First-principles data

The etch step (*Ge)GeF3 + Br(g) → *Ge• + GeBrF3(g) (Br• breaking the last Ge-Ge back bond; once the site has reacted with 2 F2) on Ge(100) 2×1 with both atoms of every dimer bearing one F (periodic surface cell, 1.28 nm² in area) was studied in r2SCAN+rVV10 (remark: not checked against measurements; other bonds change too), where its desorption energy (E_des) of the gas-phase product equals 0.75 eV.
The ligand transfer F* + SiHCl(CH3)2 → H* + SiFCl(CH3)2, which hands H to a top Al atom (originally bonded to 5 F) on 5-coordinate surface site on α-AlF3(01-12) (periodic surface cell, 1.92 nm² in area) was studied in HSE06-D3(BJ)//r2SCAN+rVV10 (remark: not checked against measurements; includes a rearrangement after desorption), where its desorption energy (E_des) of the gas-phase product equals -0.20 eV.
The etch step *NiBr + *Br → NiBr2(g) (the Ni is an adatom, and takes Br from the terrace) on Ni(111) with 4.8 Br/nm² on the terrace (periodic surface cell, 0.83 nm² in area) was studied in rev-vdW-DF2//r2SCAN+rVV10 (remark: not checked against measurements; the open-shell product is less sure), where its desorption energy (E_des) of the gas-phase product equals 3.11 eV.
Within ωB97M-V//r2SCAN+rVV10, the etch step (*N)2(*NH)Si(NH2) + HF(g) + H2O(g) → (*N)(*NH)SiF(NH2) + *NH + H2O(g) (HF breaking the Si-N back bond (to *N), with H2O as the proton's relay) on β-Si3N4(0001) with surface densities of 6.0 NH2/nm² and 6.0 NH/nm² (periodic surface cell, 1.50 nm² in area) (remark: not checked against measurements; a better way to the gas may need less) is found to have a desorption energy (E_des) of the gas-phase product of 0.52 eV.
Within RPBE//r2SCAN+rVV10, the etch step *La + *OH + HCl(g) → *La-Cl + H2O(g) (HCl turning OH into H2O) on hydroxylated hexagonal La2O3(0001), with 10.0 OH per nm² (simulation box with 1.20 nm² in-plane area) (remark: not checked against measurements; includes a rearrangement after desorption; the surface has many forms, and lower ones may exist; the surface is metastable, as it has a lower form) is found to have a desorption energy of the gas-phase product of -0.04 eV.
The etch step (*Si)2(*SiH)Si• + Br2(g) → (*Si)2(*SiH)SiBr + Br(g) (the dangling bond taking Br from Br2) on Si(100)-2×1 with the dangling bond of every dimer atom saturated by one H (simulation box with 1.18 nm² in-plane area) was studied in RPBE//r2SCAN+rVV10 (remark: not checked against measurements), where its desorption energy of the gas-phase product equals 0.24 eV.
The ligand transfer Cl* + HBr → Br* + HCl, which hands Br to a top Ni atom (originally bonded to 5 Cl) on (10-14) surface of NiCl2 (periodic surface cell, 1.44 nm² in area) was studied in HSE06-D3(BJ)//r2SCAN+rVV10 (remark: not checked against measurements; includes a rearrangement after desorption), where its desorption energy (E_des) of the gas-phase product equals -0.99 eV.
The etch step (*O)SnF3 + H2O(g) → *OH + SnF3(OH)(g) (H2O breaking the last Sn-O back bond; once the site has reacted with 2 HF; Sn in place of the reacting Si atom; the site also has a dative bond to *OH) on low-cristobalite SiO2(101) carrying 4.9 single silanol (≡Si–OH) sites per nm² (simulation box with 1.63 nm² in-plane area) was studied in rev-vdW-DF2//r2SCAN+rVV10 (remark: not checked against measurements; a better way to the gas may need less; other bonds change too), where its desorption energy of the gas-phase product equals 1.55 eV.
Within r2SCAN+rVV10, the ligand transfer F* + TiCl4 → Cl* + TiFCl3, which hands Cl to a top Hf atom (originally bonded to 5 F and 3 O; already with 2 Cl in place of as many F; already 2.8 Å from its original site) on HfO2(-111) (monoclinic, fluorinated surface, 18.3 F/nm²) (periodic surface cell, 1.31 nm² in area) (remark: not checked against measurements; includes a rearrangement after desorption; the starting surface has a lower form; the surface is metastable, as it has a lower form) is found to have a desorption energy (E_des) of the gas-phase product of -0.15 eV.
The ligand transfer F* + SiHCl(CH3)2 → H* + SiFCl(CH3)2, which hands H to a top Al atom (originally bonded to 4 F and 2 O) on amorphous AlOF (periodic surface cell, 1.39 nm² in area) was studied in RPBE//r2SCAN+rVV10 (remark: not checked against measurements; includes a rearrangement after desorption; one site of one small amorphous model; the starting site has a lower form), where its desorption energy (E_des) of the gas-phase product equals -1.16 eV.
The etch step *Ru + *OH + HBr(g) → *Ru-Br + H2O(g) (HBr turning OH into H2O; once the site has reacted with 1 HBr) on unpassivated RuO2(110) surface (periodic surface cell, 1.18 nm² in area) was studied in RPBE//r2SCAN+rVV10 (remark: not checked against measurements; a better way to the gas may need less; its electronic state is in doubt; r2SCAN+rVV10's magnetism here may be an artefact), where its desorption energy (E_des) of the gas-phase product equals 1.38 eV.
Within rev-vdW-DF2//r2SCAN+rVV10, the etch step (*NH)(*O)Si(OH)2 + H2O(g) + H2O(g) → (*NH)Si(OH)3 + *OH + H2O(g) (H2O breaking the Si-O back bond, with a second H2O as the proton's relay; once the site has reacted with 1 H2O) on amorphous Si2N2O terminated with 1.7 NH2, 3.4 OH and 3.4 NH groups per nm² (Si site with initial Si-O bond lengths of 1.62, 1.63 and 1.66 Å and Si-N of 1.71 Å, cleavage of the 1.66 Å bond, 1.18 nm² surface cell) (remark: not checked against measurements; a better way to the gas may need less; its edge-sharing tetrahedra may be unusually reactive; one patch of a glass that a learned potential made; one site of one small amorphous model; the surface is metastable, as it has a lower form) is found to have a desorption energy of the gas-phase product of 0.61 eV.
The etch step *Ga + *PH2 + HCl(g) → *Ga-Cl + PH3(g) (HCl turning PH2 into PH3; once the site has reacted with 2 HCl) on bare GaP(110) (1.25 nm² cell) was studied in RPBE//r2SCAN+rVV10 (remark: not checked against measurements; a better way to the gas may need less), where its desorption energy (E_des) of the gas-phase product equals 0.03 eV.
Within r2SCAN+rVV10, the etch step *CoF + *F → CoF2(g) (the Co is an adatom, and takes F from the terrace) on Co(0001) with 1.2 F per nm² on its terrace (0.84 nm² cell) (remark: not checked against measurements; the open-shell product is less sure) is found to have a ΔE_des of the volatile product from its most stable adsorbed configuration located of 2.69 eV.
The ligand transfer F* + BBr3 → Br* + BFBr2, which hands Br to a top Zr atom (originally bonded to 5 F and 3 O) on ZrO2(-111) (monoclinic, fluorinated surface, 18.0 F/nm²) (periodic surface cell, 1.33 nm² in area) was studied in ωB97M-V//r2SCAN+rVV10 (remark: not checked against measurements; includes a rearrangement after desorption; the starting site has a lower form; the surface is metastable, as it has a lower form), where its desorption energy (E_des) of the gas-phase product equals -0.02 eV.
Within RPBE//r2SCAN+rVV10, the etch step (*Ge)2(*GeH)Si(OH) + HF(g) + H2O(g) → (*Ge)(*GeH)SiF(OH) + *GeH + H2O(g) (HF breaking the Si-Ge back bond, with H2O as the proton's relay) on Si0.5Ge0.5(100), with OH on each dimer's Si and H on its Ge, on alternate sides of the row (at the Si that starts bonded to O at 1.66, Ge at 2.39, Ge at 2.39 and Ge at 2.46 Å, whose 2.39 Å bond breaks, 1.22 nm² cell) (remark: not checked against measurements; a better way to the gas may need less; one random arrangement of the alloy) is found to have a desorption energy of the gas-phase product of 0.20 eV.